Computed values

When the reaction Sn-O + NH3 → Sn-NH2 + H-O of one molecule with one Sn-O bond in amorphous ZnSnO3 (at one 2.04 Å bond picked as typical, with the attacked Sn bonded to 6 O, and the leaving O to 2 Sn and 1 Zn at angles of 127° and 128° to the bond, with the molecule beside it, before it reacts) is calculated with r2SCAN+rVV10 (remark: a learned potential made the glass; other bonds change too), the distance from the attacked Sn to the leaving O is 2.03 Å, the distance from the attacked Sn to the molecule's N is 3.20 Å, the distance from the molecule's N to the transferred H is 1.02 Å and the distance from the leaving O to the transferred H is 1.99 Å.